Simulation summary

crystal  case  theory  remark  result
(2×1)-reconstructed germanium (100) surface with one chlorine atom bonded to each dimer atom  one impact of a neutral 25 eV Ar atom, incident along the normal, on a line that passes 0.90 Å from Cl 2.0 Å above the top and 0.65 Å from Ge at the top, slab at 0 K, depths below the host's highest atom, negative above it  r2SCAN molecular dynamics  one trajectory, not a mean  slab kinetic energy at 37.5 fs 13.68 eV; slab kinetic energy at 48.2 fs 14.55 eV; slab kinetic energy at 70.5 fs 11.69 eV; slab kinetic energy at 116.8 fs 12.39 eV; slab kinetic energy at 137.2 fs 11.71 eV; slab kinetic energy at 179.8 fs 7.63 eV
clean MgO(100)  one impact of a neutral 15 eV Ar atom, incident along the normal, aimed at a point 0.1 Å from the highest Mg atom, on a line that passes 0.10 Å from Mg at the top and 0.09 Å from O 2.1 Å below the top, slab at 0 K, depths below the host's highest atom, negative above it  r2SCAN molecular dynamics  the total energy wasn't well conserved; one trajectory, not a mean  slab kinetic energy at 1.3 fs 0.00 eV; slab kinetic energy at 8.9 fs 0.00 eV; slab kinetic energy at 16.5 fs 0.00 eV; slab kinetic energy at 24.2 fs 0.01 eV; slab kinetic energy at 34.6 fs 4.02 eV; slab kinetic energy at 75.4 fs 4.88 eV
Cl-terminated Si0.5Ge0.5(100)-(2×1) (one Cl per dimer atom)  one impact of a neutral 50 eV Ar atom, incident at 75° from the normal, on a line that passes 1.96 Å from Cl 2.0 Å above the top and 1.78 Å from Cl 1.9 Å above the top, slab at 0 K, depths below the host's highest atom, negative above it  r2SCAN molecular dynamics  one trajectory, not a mean  slab kinetic energy at 0.8 fs 0.00 eV; slab kinetic energy at 5 fs 0.00 eV; slab kinetic energy at 9.2 fs 0.00 eV; slab kinetic energy at 13.4 fs 0.00 eV; slab kinetic energy at 17.6 fs 0.00 eV; slab kinetic energy at 21.7 fs 0.00 eV
(101) face of α-cristobalite SiO2, hydroxylated with 4.9 single silanols per nm², then loaded with 2.5 HF per nm²  one impact of a neutral 25 eV Ar atom, incident along the normal, on a line that passes 1.30 Å from O 1.1 Å below the top and 0.26 Å from Si 2.1 Å below the top, slab at 0 K, depths below the host's highest atom, negative above it  r2SCAN molecular dynamics  one trajectory, not a mean  slab kinetic energy at 38.7 fs 4.21 eV; slab kinetic energy at 44.7 fs 8.38 eV; slab kinetic energy at 80.7 fs 8.54 eV; slab kinetic energy at 101.7 fs 9.75 eV; slab kinetic energy at 121.2 fs 9.06 eV; slab kinetic energy at 160.2 fs 6.14 eV